Computed values

When *CH$_{2}$CHCH$_{2}$ + *O → *CH$_{2}$CHCH + *OH on Co(0001) is calculated with rev-vdW-DF2 (remark: not checked against measurements), the reaction energy (each species adsorbed separately) is 0.31 eV. We ran ωB97M-V//ωB97X-D3(BJ) on the reaction CFCl$_{2}$Br(g) + e⁻ → CFClBr⁻(g) + Cl(g) (remark: not checked against measurements) and found that its thermochemical threshold energy at 0 K is 1.02 eV. We ran harmonic transition-state theory on rev-vdW-DF2 on Si$_{3}$H$_{8}$(ads) → SiH$_{3}$SiHSiH$_{3}$(ads) + H(ads) on Si-terminated TaSi$_{2}$(10$\bar{1}$2) (remark: this method missed its lab check on barriers; the barrier may be too low, as DFT didn't follow the whole path; it probably has a faster way to split) and found that its log10 of the forward rate constant in s⁻¹ (200 °C) is 11.0, its log10 of the forward rate constant in s⁻¹ (300 °C) is 11.5, its log10 of the forward rate constant in s⁻¹ (400 °C) is 11.9 and its log10 of the reaction probability per collision from the gas (300 °C) is 0.0. We ran r²SCAN+rVV10 on anatase-phase TiO$_{2}$ in which 1 Ba and 2 Ta replace Ti atoms in a cell of 16 formula units (lowest arrangement found, stress-free, space group P1, the ideal anatase cell's axes a ≤ b) (remark: this method missed its lab check; the cell is polar, so this may be a frozen ferroelectric's response) and found that its soft-mode frequency along a is 245 cm-1, its soft-mode frequency along b is 255 cm-1, its soft-mode frequency along c is 319 cm-1, its soft-mode share of the ionic permittivity along a is 0.12, its soft-mode share of the ionic permittivity along b is 0.10 and its soft-mode share of the ionic permittivity along c is 0.14.